Calculated properties

HSE06 hybrid DFT run on Sc2Hf5O13 (space group P1) finished: calculated Eg (direct) = 6.19 eV, density ρ = 8.77 g/cm3, energy relative to competing phases = 33 meV/atom